First-principles data

At the DFT (PBEsol) level, the (10-10) surface of Sc3Ru3BP2 (P-62m) (22.6 Å film) shows a vacuum work function of 3.71 eV.